compound  space group  functional  result
ordered Hf₀.₅Zr₀.₅B₂  Pmmm, No. 47  DFT (r2SCAN)  principal EFG component Vzz at the Hf site 10.6 ×10²¹ V/m²; EFG asymmetry (Hf) 0.11; size of the Hf NMR quadrupolar coupling CQ 862 MHz; frequency of the uppermost Hf NQR line 184 MHz; principal EFG component Vzz at the Zr site 4.22 ×10²¹ V/m²; EFG asymmetry (Zr) 0.09
ScRh₄CuIn₂  P4/mmm, No. 123  DFT (r2SCAN)  principal EFG component Vzz at the Cu site 0.65 ×10²¹ V/m²; EFG asymmetry (Cu) 0.00; size of the Cu NMR quadrupolar coupling CQ 3.45 MHz; frequency of the uppermost Cu NQR line 1.72 MHz
C₉H₁₁ClN₂O  P-1, No. 2  r2SCAN+rVV10  principal EFG component Vzz at the O site -13.4 ×10²¹ V/m²; EFG asymmetry (O) 0.81; size of the O NMR quadrupolar coupling CQ 8.32 MHz; frequency of the uppermost O NQR line 2.27 MHz; principal EFG component Vzz at the Cl site 0.84 ×10²¹ V/m²; EFG asymmetry (Cl) 0.98
AgGa₅Te₈  P-42m, No. 111  r2SCAN+rVV10  principal EFG component Vzz at the Ag site -2.19 ×10²¹ V/m²; EFG asymmetry (Ag) 0.00
Cs₃B₆H₁₂S₄Br  P6₃mc, No. 186  DFT (r2SCAN)  principal EFG component Vzz at the Cs site 3.28 ×10²¹ V/m²; EFG asymmetry (Cs) 0.77; size of the Cs NMR quadrupolar coupling CQ 0.272 MHz; frequency of the uppermost Cs NQR line 0.055 MHz; principal EFG component Vzz at the Br site -0.46 ×10²¹ V/m²; EFG asymmetry (Br) 0.00
Na₂Co(H₂P₂O₇)₂·4H₂O  P2₁/m, No. 11  r2SCAN+U+rVV10  principal EFG component Vzz at the Co site -9.54 ×10²¹ V/m²; EFG asymmetry (Co) 0.79; size of the Co NMR quadrupolar coupling CQ 96.9 MHz; frequency of the uppermost Co NQR line 19.4 MHz
Ca₆AgAl  I4/mmm, No. 139  DFT (r2SCAN)  principal EFG component Vzz at the Ag site 1.21 ×10²¹ V/m²; EFG asymmetry (Ag) 0.00; principal EFG component Vzz at the Al site 0.11 ×10²¹ V/m²; EFG asymmetry (Al) 0.00; size of the Al NMR quadrupolar coupling CQ 0.395 MHz; frequency of the uppermost Al NQR line 0.119 MHz
RbErZnS₃  Cmcm, No. 63  r2SCAN+rVV10  principal EFG component Vzz at the Rb site 2.29 ×10²¹ V/m²; EFG asymmetry (Rb) 0.31; size of the Rb NMR quadrupolar coupling CQ 7.41 MHz; frequency of the uppermost Rb NQR line 3.76 MHz; principal EFG component Vzz at the Zn site -4.55 ×10²¹ V/m²; EFG asymmetry (Zn) 0.13
Ag2Au2Al  Cmc21  DFT (r2SCAN)  principal EFG component Vzz at the Al site 1.79 ×10²¹ V/m²; EFG asymmetry (Al) 0.13; size of the Al NMR quadrupolar coupling CQ 6.35 MHz; frequency of the uppermost Al NQR line 1.90 MHz
Ra₂HfSe₄  I4/mmm, No. 139  r2SCAN+rVV10  principal EFG component Vzz at the Ra site -6.08 ×10²¹ V/m²; EFG asymmetry (Ra) 0.00; principal EFG component Vzz at the Hf site -2.83 ×10²¹ V/m²; EFG asymmetry (Hf) 0.00; size of the Hf NMR quadrupolar coupling CQ 230 MHz; frequency of the uppermost Hf NQR line 49.3 MHz
La₃Mg₂Ga₉  Immm, No. 71  DFT (r2SCAN)  principal EFG component Vzz at the Mg site 0.34 ×10²¹ V/m²; EFG asymmetry (Mg) 0.47; size of the Mg NMR quadrupolar coupling CQ 1.64 MHz; frequency of the uppermost Mg NQR line 0.472 MHz
Ag₃SnAs₇  P2₁/m, No. 11  DFT (r2SCAN)  principal EFG component Vzz at the Sn site -10.8 ×10²¹ V/m²; EFG asymmetry (Sn) 0.43
YbPdGe₂  Immm, No. 71  DFT (r2SCAN)  principal EFG component Vzz at the Pd site -5.50 ×10²¹ V/m²; EFG asymmetry (Pd) 0.87; size of the Pd NMR quadrupolar coupling CQ 87.7 MHz; frequency of the uppermost Pd NQR line 23.7 MHz
Y₄AuC₂  Cmcm, No. 63  DFT (r2SCAN)  principal EFG component Vzz at the C site -0.36 ×10²¹ V/m²; EFG asymmetry (C) 0.94
RbZn4SbO7  P63mc  DFT (r2SCAN)  principal EFG component Vzz at the Rb site -0.006 ×10²¹ V/m²; EFG asymmetry (Rb) 0.00; size of the Rb NMR quadrupolar coupling CQ 0.018 MHz; frequency of the uppermost Rb NQR line 0.009 MHz; principal EFG component Vzz at the Sb site 0.63 ×10²¹ V/m²; EFG asymmetry (Sb) 0.00
C₁₂H₁₅N₃O  P-1, No. 2  r2SCAN+rVV10  principal EFG component Vzz at the O site -12.3 ×10²¹ V/m²; EFG asymmetry (O) 0.87; size of the O NMR quadrupolar coupling CQ 7.63 MHz; frequency of the uppermost O NQR line 2.06 MHz
MgAl2TeSe3  P1  r2SCAN+rVV10  principal EFG component Vzz at the Mg site 0.57 ×10²¹ V/m²; EFG asymmetry (Mg) 0.78; size of the Mg NMR quadrupolar coupling CQ 2.72 MHz; frequency of the uppermost Mg NQR line 0.746 MHz; principal EFG component Vzz at the Te site -22.9 ×10²¹ V/m²; EFG asymmetry (Te) 0.78
Tl₃Ce₂BiS₆  C2/m, No. 12  r2SCAN+rVV10  principal EFG component Vzz at the Bi site -5.47 ×10²¹ V/m²; EFG asymmetry (Bi) 0.23; size of the Bi NMR quadrupolar coupling CQ 55.8 MHz; frequency of the uppermost Bi NQR line 9.26 MHz
PdZn₂Al  P4/mmm, No. 123  DFT (r2SCAN)  principal EFG component Vzz at the Pd site -1.53 ×10²¹ V/m²; EFG asymmetry (Pd) 0.00; size of the Pd NMR quadrupolar coupling CQ 24.5 MHz; frequency of the uppermost Pd NQR line 7.35 MHz; principal EFG component Vzz at the Zn site 0.93 ×10²¹ V/m²; EFG asymmetry (Zn) 0.65
Ba4RhCu  P2/m  r2SCAN+rVV10  principal EFG component Vzz at the Rh site -2.56 ×10²¹ V/m²; EFG asymmetry (Rh) 0.98; principal EFG component Vzz at the Cu site -1.87 ×10²¹ V/m²; EFG asymmetry (Cu) 0.70; size of the Cu NMR quadrupolar coupling CQ 9.96 MHz; frequency of the uppermost Cu NQR line 5.37 MHz
C₉H₁₆N₂O₄S  P2₁, No. 4  r2SCAN+rVV10  principal EFG component Vzz at the S site -3.63 ×10²¹ V/m²; EFG asymmetry (S) 0.26; size of the S NMR quadrupolar coupling CQ 6.08 MHz; frequency of the uppermost S NQR line 3.08 MHz
CsRbK₂OI₂  I4mm, No. 107  r2SCAN+rVV10  principal EFG component Vzz at the Cs site -11.2 ×10²¹ V/m²; EFG asymmetry (Cs) 0.00; size of the Cs NMR quadrupolar coupling CQ 0.927 MHz; frequency of the uppermost Cs NQR line 0.199 MHz; principal EFG component Vzz at the Rb site -7.93 ×10²¹ V/m²; EFG asymmetry (Rb) 0.00
C₃H₅CuIN₃S  P2₁/c, No. 14  r2SCAN+rVV10  principal EFG component Vzz at the Cu site -2.40 ×10²¹ V/m²; EFG asymmetry (Cu) 0.85; size of the Cu NMR quadrupolar coupling CQ 12.8 MHz; frequency of the uppermost Cu NQR line 7.10 MHz; principal EFG component Vzz at the S site 21.5 ×10²¹ V/m²; EFG asymmetry (S) 0.34
Ba₅Al₅Bi  P-6m2, No. 187  DFT (r2SCAN)  principal EFG component Vzz at the Bi site -0.92 ×10²¹ V/m²; EFG asymmetry (Bi) 0.00; size of the Bi NMR quadrupolar coupling CQ 9.36 MHz; frequency of the uppermost Bi NQR line 1.56 MHz